{"formula": "CsYZnTe3", "sg": "Cmcm", "xc": "AMSET without the carriers' screening of phonons (r2SCAN's bands fitted to HSE06's, with spin-orbit coupling)", "polar optical phonon (POP) fraction of intrinsic electron scattering at 600 K [%]": 99, "AMSET n-type PF_best/PF_worst at 600 K and the optimal doping for the best axis": 346.5, "n-type PF_max at 600 K (AMSET, best axis) [μW/(cm K²)]": 14.9, "σ (AMSET, ne = 10¹⁹ cm⁻³, T = 600 K) [S/cm]": 14, "AMSET carrier mobility at an n-type doping level of 10¹⁹ cm⁻³ and T = 600 K [cm²/Vs]": 9}
{"formula": "Cu2SiS3", "sg": "Cmc21", "xc": "AMSET without the carriers' screening of phonons (r2SCAN's bands fitted to HSE06's, with spin-orbit coupling)", "polar optical phonon (POP) fraction of intrinsic electron scattering at 600 K [%]": 84, "AMSET n-type PF_best/PF_worst at 600 K and the optimal doping for the best axis": 2.2, "n-type PF_max at 600 K (AMSET, best axis) [μW/(cm K²)]": 27.6, "σ (AMSET, ne = 10¹⁹ cm⁻³, T = 600 K) [S/cm]": 47, "AMSET carrier mobility at an n-type doping level of 10¹⁹ cm⁻³ and T = 600 K [cm²/Vs]": 30}
{"formula": "cubic hafnium(IV) nitride", "sg": "I-43d", "xc": "AMSET without the carriers' screening of phonons (r2SCAN's bands fitted to HSE06's, with spin-orbit coupling)", "polar optical phonon (POP) fraction of intrinsic electron scattering at 600 K [%]": 99, "AMSET n-type PF_best/PF_worst at 600 K and the optimal doping for the best axis": 1.0, "n-type PF_max at 600 K (AMSET, best axis) [μW/(cm K²)]": 9.3, "σ (AMSET, ne = 10¹⁹ cm⁻³, T = 600 K) [S/cm]": 64, "AMSET carrier mobility at an n-type doping level of 10¹⁹ cm⁻³ and T = 600 K [cm²/Vs]": 40}
{"formula": "CaHfN2", "sg": "R-3m", "xc": "AMSET without the carriers' screening of phonons (r2SCAN's bands fitted to HSE06's, with spin-orbit coupling)", "polar optical phonon (POP) fraction of intrinsic electron scattering at 600 K [%]": 98, "AMSET n-type PF_best/PF_worst at 600 K and the optimal doping for the best axis": 1.0, "n-type PF_max at 600 K (AMSET, best axis) [μW/(cm K²)]": 12.8, "σ (AMSET, ne = 10¹⁹ cm⁻³, T = 600 K) [S/cm]": 70, "AMSET carrier mobility at an n-type doping level of 10¹⁹ cm⁻³ and T = 600 K [cm²/Vs]": 44}
{"formula": "ZrSnSe4", "sg": "Imm2", "xc": "AMSET without the carriers' screening of phonons (r2SCAN's bands fitted to HSE06's, with spin-orbit coupling)", "polar optical phonon (POP) fraction of intrinsic electron scattering at 600 K [%]": 81, "AMSET n-type PF_best/PF_worst at 600 K and the optimal doping for the best axis": 203.0, "n-type PF_max at 600 K (AMSET, best axis) [μW/(cm K²)]": 74.7, "σ (AMSET, ne = 10¹⁹ cm⁻³, T = 600 K) [S/cm]": 24, "AMSET carrier mobility at an n-type doping level of 10¹⁹ cm⁻³ and T = 600 K [cm²/Vs]": 15}
{"formula": "Rb2SeS2", "sg": "Cmc21", "xc": "AMSET without the carriers' screening of phonons (r2SCAN's bands fitted to HSE06's, with spin-orbit coupling)", "polar optical phonon (POP) fraction of intrinsic electron scattering at 600 K [%]": 97, "AMSET n-type PF_best/PF_worst at 600 K and the optimal doping for the best axis": 104.3, "n-type PF_max at 600 K (AMSET, best axis) [μW/(cm K²)]": 7.9, "σ (AMSET, ne = 10¹⁹ cm⁻³, T = 600 K) [S/cm]": 10, "AMSET carrier mobility at an n-type doping level of 10¹⁹ cm⁻³ and T = 600 K [cm²/Vs]": 6}
{"formula": "ordered Sn0.5Ge0.5O2", "sg": "Cmmm", "xc": "AMSET without the carriers' screening of phonons (r2SCAN's bands fitted to HSE06's, with spin-orbit coupling)", "polar optical phonon (POP) fraction of intrinsic electron scattering at 600 K [%]": 97, "AMSET n-type PF_best/PF_worst at 600 K and the optimal doping for the best axis": 1.4, "n-type PF_max at 600 K (AMSET, best axis) [μW/(cm K²)]": 2.4, "σ (AMSET, ne = 10¹⁹ cm⁻³, T = 600 K) [S/cm]": 57, "AMSET carrier mobility at an n-type doping level of 10¹⁹ cm⁻³ and T = 600 K [cm²/Vs]": 36}
{"formula": "FeAsTe", "sg": "P21/c", "xc": "AMSET without the carriers' screening of phonons (r2SCAN's bands fitted to HSE06's, with spin-orbit coupling)", "polar optical phonon (POP) fraction of intrinsic electron scattering at 600 K [%]": 80, "AMSET n-type PF_best/PF_worst at 600 K and the optimal doping for the best axis": 4.4, "n-type PF_max at 600 K (AMSET, best axis) [μW/(cm K²)]": 141.8, "σ (AMSET, ne = 10¹⁹ cm⁻³, T = 600 K) [S/cm]": 22, "AMSET carrier mobility at an n-type doping level of 10¹⁹ cm⁻³ and T = 600 K [cm²/Vs]": 14}
{"formula": "SrCu2GeS4", "sg": "I-42m", "xc": "AMSET without the carriers' screening of phonons (r2SCAN's bands fitted to HSE06's, with spin-orbit coupling)", "polar optical phonon (POP) fraction of intrinsic electron scattering at 600 K [%]": 98, "AMSET n-type PF_best/PF_worst at 600 K and the optimal doping for the best axis": 1.0, "n-type PF_max at 600 K (AMSET, best axis) [μW/(cm K²)]": 5.3, "σ (AMSET, ne = 10¹⁹ cm⁻³, T = 600 K) [S/cm]": 37, "AMSET carrier mobility at an n-type doping level of 10¹⁹ cm⁻³ and T = 600 K [cm²/Vs]": 23}
{"formula": "Y3GaS6", "sg": "R3", "xc": "AMSET without the carriers' screening of phonons (r2SCAN's bands fitted to HSE06's, with spin-orbit coupling)", "polar optical phonon (POP) fraction of intrinsic electron scattering at 600 K [%]": 97, "AMSET n-type PF_best/PF_worst at 600 K and the optimal doping for the best axis": 1.9, "n-type PF_max at 600 K (AMSET, best axis) [μW/(cm K²)]": 7.0, "σ (AMSET, ne = 10¹⁹ cm⁻³, T = 600 K) [S/cm]": 5, "AMSET carrier mobility at an n-type doping level of 10¹⁹ cm⁻³ and T = 600 K [cm²/Vs]": 3}
{"formula": "wurtz-stannite AgCd2GaS4", "xc": "AMSET without the carriers' screening of phonons (r2SCAN's bands fitted to HSE06's, with spin-orbit coupling)", "polar optical phonon (POP) fraction of intrinsic electron scattering at 600 K [%]": 95, "AMSET n-type PF_best/PF_worst at 600 K and the optimal doping for the best axis": 1.1, "n-type PF_max at 600 K (AMSET, best axis) [μW/(cm K²)]": 3.8, "σ (AMSET, ne = 10¹⁹ cm⁻³, T = 600 K) [S/cm]": 99, "AMSET carrier mobility at an n-type doping level of 10¹⁹ cm⁻³ and T = 600 K [cm²/Vs]": 62}
{"formula": "PbLu2Te4", "sg": "P2/m", "xc": "AMSET without the carriers' screening of phonons (r2SCAN's bands fitted to HSE06's, with spin-orbit coupling)", "polar optical phonon (POP) fraction of intrinsic electron scattering at 600 K [%]": 97, "AMSET n-type PF_best/PF_worst at 600 K and the optimal doping for the best axis": 2.2, "n-type PF_max at 600 K (AMSET, best axis) [μW/(cm K²)]": 20.2, "σ (AMSET, ne = 10¹⁹ cm⁻³, T = 600 K) [S/cm]": 36, "AMSET carrier mobility at an n-type doping level of 10¹⁹ cm⁻³ and T = 600 K [cm²/Vs]": 22}
{"formula": "Cu2CdGeTe2S2", "sg": "C2", "xc": "AMSET without the carriers' screening of phonons (r2SCAN's bands fitted to HSE06's, with spin-orbit coupling)", "polar optical phonon (POP) fraction of intrinsic electron scattering at 600 K [%]": 92, "AMSET n-type PF_best/PF_worst at 600 K and the optimal doping for the best axis": 1.1, "n-type PF_max at 600 K (AMSET, best axis) [μW/(cm K²)]": 12.5, "σ (AMSET, ne = 10¹⁹ cm⁻³, T = 600 K) [S/cm]": 302, "AMSET carrier mobility at an n-type doping level of 10¹⁹ cm⁻³ and T = 600 K [cm²/Vs]": 189}
{"formula": "MgSiAsP", "sg": "I212121", "xc": "AMSET without the carriers' screening of phonons (r2SCAN's bands fitted to HSE06's, with spin-orbit coupling)", "polar optical phonon (POP) fraction of intrinsic electron scattering at 600 K [%]": 94, "AMSET n-type PF_best/PF_worst at 600 K and the optimal doping for the best axis": 1.7, "n-type PF_max at 600 K (AMSET, best axis) [μW/(cm K²)]": 23.2, "σ (AMSET, ne = 10¹⁹ cm⁻³, T = 600 K) [S/cm]": 114, "AMSET carrier mobility at an n-type doping level of 10¹⁹ cm⁻³ and T = 600 K [cm²/Vs]": 71}
{"formula": "Cu2CdSiSe2S2", "sg": "C2", "xc": "AMSET without the carriers' screening of phonons (r2SCAN's bands fitted to HSE06's, with spin-orbit coupling)", "polar optical phonon (POP) fraction of intrinsic electron scattering at 600 K [%]": 94, "AMSET n-type PF_best/PF_worst at 600 K and the optimal doping for the best axis": 1.2, "n-type PF_max at 600 K (AMSET, best axis) [μW/(cm K²)]": 5.5, "σ (AMSET, ne = 10¹⁹ cm⁻³, T = 600 K) [S/cm]": 144, "AMSET carrier mobility at an n-type doping level of 10¹⁹ cm⁻³ and T = 600 K [cm²/Vs]": 90}
{"formula": "Cu2HgSiTeS3", "sg": "Cm", "xc": "AMSET without the carriers' screening of phonons (r2SCAN's bands fitted to HSE06's, with spin-orbit coupling)", "polar optical phonon (POP) fraction of intrinsic electron scattering at 600 K [%]": 93, "AMSET n-type PF_best/PF_worst at 600 K and the optimal doping for the best axis": 2.9, "n-type PF_max at 600 K (AMSET, best axis) [μW/(cm K²)]": 10.6, "σ (AMSET, ne = 10¹⁹ cm⁻³, T = 600 K) [S/cm]": 92, "AMSET carrier mobility at an n-type doping level of 10¹⁹ cm⁻³ and T = 600 K [cm²/Vs]": 57}
{"formula": "delafossite CuGaO2", "sg": "R-3m", "xc": "AMSET without the carriers' screening of phonons (r2SCAN's bands fitted to HSE06's, with spin-orbit coupling)", "polar optical phonon (POP) fraction of intrinsic electron scattering at 600 K [%]": 93, "AMSET n-type PF_best/PF_worst at 600 K and the optimal doping for the best axis": 1.5, "n-type PF_max at 600 K (AMSET, best axis) [μW/(cm K²)]": 4.8, "σ (AMSET, ne = 10¹⁹ cm⁻³, T = 600 K) [S/cm]": 38, "AMSET carrier mobility at an n-type doping level of 10¹⁹ cm⁻³ and T = 600 K [cm²/Vs]": 24}
{"formula": "CdInSbTe", "sg": "Pmn21", "case": "temperature: 600, bands: hse06, carriers: electrons, doping: 19", "xc": "AMSET without the carriers' screening of phonons (r2SCAN's bands fitted to HSE06's, with spin-orbit coupling)", "polar optical phonon (POP) fraction of intrinsic electron scattering at 600 K [%]": 94, "electron POP scattering rate at 600 K (undoped crystal) [per ps]": 24.7, "σ (AMSET, ne = 10¹⁹ cm⁻³, T = 600 K) [S/cm]": 728, "thermoelectric power from AMSET for 10¹⁹ electrons/cm³ at 600 K [uV/K]": -85}
{"formula": "pyrite-type CdSe2", "sg": "Pa-3", "xc": "AMSET without the carriers' screening of phonons (r2SCAN's bands fitted to HSE06's, with spin-orbit coupling)", "polar optical phonon (POP) fraction of intrinsic electron scattering at 600 K [%]": 95, "AMSET n-type PF_best/PF_worst at 600 K and the optimal doping for the best axis": 1.0, "n-type PF_max at 600 K (AMSET, best axis) [μW/(cm K²)]": 17.7, "σ (AMSET, ne = 10¹⁹ cm⁻³, T = 600 K) [S/cm]": 20, "AMSET carrier mobility at an n-type doping level of 10¹⁹ cm⁻³ and T = 600 K [cm²/Vs]": 12}
{"formula": "LiInS2", "sg": "Pna21", "xc": "AMSET without the carriers' screening of phonons (r2SCAN's bands fitted to HSE06's, with spin-orbit coupling)", "polar optical phonon (POP) fraction of intrinsic electron scattering at 600 K [%]": 95, "AMSET n-type PF_best/PF_worst at 600 K and the optimal doping for the best axis": 1.5, "n-type PF_max at 600 K (AMSET, best axis) [μW/(cm K²)]": 3.1, "σ (AMSET, ne = 10¹⁹ cm⁻³, T = 600 K) [S/cm]": 35, "AMSET carrier mobility at an n-type doping level of 10¹⁹ cm⁻³ and T = 600 K [cm²/Vs]": 22}
{"formula": "Na2ZnO2", "sg": "P21/c", "xc": "AMSET without the carriers' screening of phonons (r2SCAN's bands fitted to HSE06's, with spin-orbit coupling)", "polar optical phonon (POP) fraction of intrinsic electron scattering at 600 K [%]": 100, "AMSET n-type PF_best/PF_worst at 600 K and the optimal doping for the best axis": 1.0, "n-type PF_max at 600 K (AMSET, best axis) [μW/(cm K²)]": 1.6, "σ (AMSET, ne = 10¹⁹ cm⁻³, T = 600 K) [S/cm]": 22, "AMSET carrier mobility at an n-type doping level of 10¹⁹ cm⁻³ and T = 600 K [cm²/Vs]": 14}
{"formula": "arsenopyrite-type RuSbTe", "sg": "P21/c", "xc": "AMSET without the carriers' screening of phonons (r2SCAN's bands fitted to HSE06's, with spin-orbit coupling)", "polar optical phonon (POP) fraction of intrinsic electron scattering at 600 K [%]": 78, "AMSET n-type PF_best/PF_worst at 600 K and the optimal doping for the best axis": 2.0, "n-type PF_max at 600 K (AMSET, best axis) [μW/(cm K²)]": 52.8, "σ (AMSET, ne = 10¹⁹ cm⁻³, T = 600 K) [S/cm]": 10, "AMSET carrier mobility at an n-type doping level of 10¹⁹ cm⁻³ and T = 600 K [cm²/Vs]": 6}
{"formula": "CsTlTe5", "sg": "Cmcm", "xc": "AMSET without the carriers' screening of phonons (r2SCAN's bands fitted to HSE06's, with spin-orbit coupling)", "polar optical phonon (POP) fraction of intrinsic electron scattering at 600 K [%]": 96, "AMSET n-type PF_best/PF_worst at 600 K and the optimal doping for the best axis": 8.3, "n-type PF_max at 600 K (AMSET, best axis) [μW/(cm K²)]": 41.6, "σ (AMSET, ne = 10¹⁹ cm⁻³, T = 600 K) [S/cm]": 28, "AMSET carrier mobility at an n-type doping level of 10¹⁹ cm⁻³ and T = 600 K [cm²/Vs]": 18}
{"formula": "CsIn5S8", "sg": "C2/m", "xc": "AMSET without the carriers' screening of phonons (r2SCAN's bands fitted to HSE06's, with spin-orbit coupling)", "polar optical phonon (POP) fraction of intrinsic electron scattering at 600 K [%]": 98, "AMSET n-type PF_best/PF_worst at 600 K and the optimal doping for the best axis": 2.8, "n-type PF_max at 600 K (AMSET, best axis) [μW/(cm K²)]": 5.3, "σ (AMSET, ne = 10¹⁹ cm⁻³, T = 600 K) [S/cm]": 41, "AMSET carrier mobility at an n-type doping level of 10¹⁹ cm⁻³ and T = 600 K [cm²/Vs]": 26}